r2SCAN+rVV10 run on monoclinic niobium(IV) telluride finished: calculated density = 7.23 g/cm³, energy relative to competing phases = -52 meV/atom, cohesive energy Ec = 4.47 eV/atom, density of states at the Fermi level = 0.37 per eV per atom; vs experimental value: density = 7.6 g/cm³
r²SCAN run on tetragonal MnGa2 intermetallic (space group P4/mmm) finished: calculated density = 6.60 g/cm³, energy relative to competing phases = 19 meV/atom, cohesive energy Ec = 3.13 eV/atom, density of states at the Fermi level = 0.50 per eV per atom
r²SCAN run on tetragonal tantalum gallium silicide (Ta5Ga2Si) (space group I4/mcm) finished: calculated density = 13.63 g/cm³, energy relative to competing phases = 33 meV/atom, cohesive energy Ec = 6.66 eV/atom, density of states at the Fermi level = 0.40 per eV per atom
r²SCAN run on tetragonal tantalum gallium silicide (Ta4GaSi) (space group P4/mcc) finished: calculated density = 13.88 g/cm³, energy relative to competing phases = 10 meV/atom, cohesive energy Ec = 7.02 eV/atom, density of states at the Fermi level = 0.54 per eV per atom